Within r²SCAN, an O atom (bonded to 3 In and 1 Ga; 3.47 Å from the defect) at interstitial H (charge +1; as a hydroxyl; nearest metals Ga at 2.3 Å, In at 2.6 Å, Ga at 2.6 Å, Zn at 2.7 Å and Ga at 2.9 Å) in amorphous InGaZnO4 (a-InGaZnO4) (remark: not checked against measurements; a learned potential made the glass; without the cell's charged background, about 0.2 eV higher per unit of positive charge; with the core hole its sign may differ) is found to have an initial-state O 1s binding-energy shift (relative to its element's mean in the defect-free film) of -0.08 eV and an initial-state O 1s binding-energy shift (relative to the same atom without the defect) of 0.06 eV.